r2SCAN+U+rVV10 gives C14H20MnN2O14 (P-1) an energy of formation of -0.6 eV per atom. DFT-r2SCAN predicts that Bi2GdO4F (P4/mmm) has an energy of formation of -2.3 eV per atom. DFT-r2SCAN gives Ta4NiS8 (P63/mmc) an energy of formation of -1.2 eV per atom. DFT-r2SCAN gives Fe4LuGe2 (Pnnm) an energy of formation of -0.3 eV per atom. DFT-r2SCAN gives Pt2IrNi2 (R-3m) an energy of formation of 0.0 eV per atom. r2SCAN+rVV10 predicts that C12H12N2O2 (C2/c) has an energy of formation of -0.1 eV per atom. DFT-r2SCAN predicts that Ag5TeSe6 (C2/m) has an energy of formation of -0.1 eV per atom. DFT-r2SCAN predicts that TiCoIn5 (P4/mmm) has an energy of formation of 0.0 eV per atom.